Calculated properties

YHg (Pm-3m), r2SCAN structure by r2SCAN meta-GGA -> resistivity–mean free path product, constant-λ approximation 12.6 ×10⁻¹⁶ Ω m²